First-principles data

| compound | case | functional | remark | electron affinity (EA) [eV] |
|---|---|---|---|---|
| indium telluride InTe | isolated sheet, parallel-stacked bilayer, Te on top of Te | hybrid DFT (HSE06) | - | 3.73 |
| SSeZr | isolated sheet | HSEsol | doubtful | 5.08 |
| molybdenum selenide MoSe$_{2}$ | isolated sheet, bilayer, one layer rotated by 180°, Se directly above Se | DFT (PBE) | - | 3.87 |
| gallium selenide GaSe | isolated sheet | LAK | - | 3.28 |